An In atom (bonded to 5 O; 3.25 Å from the defect) at an O vacancy (charge 0; the missing O was bonded to 3 In; nearest metals In at 1.8 Å, In at 1.9 Å, In at 2.5 Å, In at 3.2 Å and Zn at 3.5 Å) in non-crystalline In–Ga–Zn oxide with [In]:[Ga]:[Zn] = 2:1:2 was studied in LAK on r²SCAN geometries (remark: such values missed their lab check, which had only other elements; a learned potential made the glass), where its ¹¹⁵In quadrupole coupling C_Q (eQV_zz/h) equals 176 MHz.
Within HSE06 on r²SCAN geometries, an In atom (with a share of the trapped electrons; neighbours O at 2.22, 2.23 and 2.45 Å; nearest metal Ga at 2.95 Å; 2.9 Å from the defect) at interstitial H (charge -1; as a hydroxyl; nearest metals Ga at 2.3 Å, In at 2.5 Å, Ga at 2.6 Å, In at 2.8 Å and Ga at 2.9 Å) in non-crystalline In–Ga–Zn oxide with [In]:[Ga]:[Zn] = 1:2:1 (remark: such values missed their lab check, which had only other elements; a learned potential made the glass; it may ionize in a larger cell; metals trap two of the electrons, and in HSE06 such forms are almost never as stable as charge +1; includes a lasting rearrangement of the glass) is found to have a ¹¹⁵In quadrupole coupling C_Q (eQV_zz/h) of 257 MHz and a quadrupolar asymmetry of 0.54.